DFT results

Formula; Symmetry; System; Theory; Remark; Result
amorphous 5:1:6 indium-gallium-zinc oxide; -; O atom (bonded to 2 In and 2 Zn at 1.96 to 2.24 Å), quenched structure 1, no defects; LAK on r2SCAN geometries; "such values missed their lab check; a learned potential made the glass"; oxygen-17 quadrupolar coupling C_Q -1.44 MHz
gas-phase dissociative ionization e⁻ + Sb(NMe2)2 → Sb(NMe2)⁺ + NMe2 + 2 e⁻; -; -; ωB97M-V//ωB97X-D3(BJ); not checked against measurements; minimum energy thermochemically required for the reaction at 0 K 8.92 eV
Ti-doped antipolar orthorhombic Pbca ZrO2 with 6.25% of the cation sites occupied by Ti; -; fully relaxed, single Zr30Ti2O64 SQS; r2SCAN; not checked against measurements; total energy difference with respect to the polar Pca2_1 polymorph -4.8 meV per formula unit
bond scission of adsorbed PF2O that gives PFO* and F* on rhodium (211); -; -; optB88-vdW//rev-vdW-DF2; the same calculation in rev-vdW-DF2 missed its lab check; reaction barrier measured from the adsorbed reactant 0.87 eV
amorphous 1:2:1 indium-gallium-zinc oxide; -; "H atom (neighbours In at 1.79 Å (which has 5 O), Zn at 2.02 Å (4 O); nearest O at 2.32 and 2.55 Å) at an O vacancy holding two H (charge 0; as two H on metals; the missing O was bonded to 1 In, 2 Ga and 1 Zn; nearest metals Zn at 1.9 Å, Ga at 2.0 Å, In at 2.2 Å, Ga at 3.0 Å and Ga at 3.2 Å)"; r2SCAN; "such values missed their lab check, which had only other elements; a learned potential made the glass; includes a lasting rearrangement of the glass"; "nuclear quadrupole coupling constant C_Q of ²H 0.044 MHz; EFG asymmetry parameter η 0.27"
model structure 4 for the SiO2-on-Si(001) system; -; "O atom (bonded to 2 Si at 1.63 to 1.64 Å with an angle of 127°; 7.4 Å into the amorphous SiO2 from the interface) in a stack"; r2SCAN ΔSCF on HSE06 geometries; "atoms' shifts narrowly missed their lab check; one small model of the interface"; core-level shift (CLS) of O 1s from its mean binding energy at interior sites of the amorphous SiO2 0.05 eV
Pt; Fm-3m; cleavage through a sheet of Cu on Pt sites in the (111) plane, 3.72 Cu per nm² or 1 per 4 primitive cells of the plane, neutral cell, cut between atomic planes 2.27 Å apart; PBEsol on rescaled r2SCAN geometries; not checked against measurements; ideal work of separation to form two relaxed surfaces 3.94 J/m²
surface-hydroxylated m-ZrO2(-111) (4.5 OH_br/nm²); -; "C atom (in C9H17N2Zr; bonded to H, 2 C and Zr; one of 5 alike) of the adsorbed product of the step O-H* + ZrCp(NMe2)3 → O-Zr(C5H5)(NMe2)2* + HNMe2, adsorbed at a surface density of 0.75 × 10¹⁴ per cm²"; r2SCAN ΔSCF on r2SCAN+rVV10 geometries; "its lab check passed, but had no case like this; the product may have lower forms"; binding energy Eb of the carbon 1s level with respect to the vacuum level of the surface without adsorbates (calibrated to one measured line) 289.19 eV